DFT results

Within r2SCAN, amorphous zirconia covered by crystalline TaTl (remark: a learned potential made the glass; this method failed its lab check) is found to have an EWF of 3.831 eV. Within r2SCAN, amorphous zirconia covered by Co<sub>3</sub>Ca (remark: a learned potential made the glass; this method failed a lab check: effective work function on HfO₂) is found to have an EWF of 3.548 eV. amorphous zirconia covered by crystalline Ru<sub>3</sub>Cd was studied in r2SCAN (remark: a learned potential made the glass; this method failed its lab check), where its EWF equals 4.434 eV. amorphous alumina covered by crystalline IrW was studied in r2SCAN (remark: a learned potential made the glass; this method failed its lab check), where its EWF equals 4.970 eV. Within r2SCAN, amorphous hafnium oxide covered by crystalline Rh<sub>3</sub>Cd, with 4.5 O/nm² at the interface (remark: a learned potential made the glass; this method failed its lab check) is found to have an EWF of 5.586 eV. Within r2SCAN, amorphous hafnium silicate covered by crystalline HfV, with 2 O/nm² at the interface (remark: a learned potential made the glass; this method failed its lab check) is found to have an EWF of 3.924 eV. Within r2SCAN, amorphous alumina covered by crystalline Ti<sub>3</sub>AlN<sub>4</sub>, with 7 O/nm² at the interface (remark: a learned potential made the glass; this method failed its lab check) is found to have an EWF of 5.630 eV. Within r2SCAN, crystalline W3NbC4 on amorphous HfO2 with 4.5 O/nm² between them (remark: a learned potential made the glass; this method failed its lab check) is found to have an EWF of 4.303 eV. Within r2SCAN, amorphous hafnium silicate covered by Ru<sub>3</sub>Zr (remark: a learned potential made the glass; this method failed a lab check: effective work function on HfO₂) is found to have an EWF of 4.297 eV. Within r2SCAN, crystalline NbN on amorphous HfSiO4 with 7 O/nm² between them (remark: a learned potential made the glass; this method failed its lab check) is found to have an EWF of 5.944 eV. Within r2SCAN, amorphous hafnium silicate covered by crystalline MoW, with 7 O/nm² at the interface (remark: a learned potential made the glass; this method failed its lab check) is found to have an EWF of 4.896 eV. Within r2SCAN, AlIr on amorphous HfO2 (remark: a learned potential made the glass; this method failed a lab check: effective work function on HfO₂) is found to have an EWF of 3.928 eV. Within r2SCAN, amorphous hafnium oxide covered by crystalline MoTiN<sub>2</sub> (remark: a learned potential made the glass; this method failed its lab check) is found to have an EWF of 3.911 eV. amorphous alumina covered by crystalline Hf<sub>3</sub>VC<sub>4</sub>, with 7 O/nm² at the interface was studied in r2SCAN (remark: a learned potential made the glass; this method failed its lab check), where its EWF equals 3.865 eV. amorphous hafnium oxide covered by crystalline Mo<sub>3</sub>WN<sub>4</sub> was studied in r2SCAN (remark: a learned potential made the glass; this method failed its lab check), where its EWF equals 4.451 eV. Within r2SCAN, amorphous hafnium oxide covered by MgNi (remark: a learned potential made the glass; this method failed a lab check: effective work function on HfO₂) is found to have an EWF of 3.416 eV.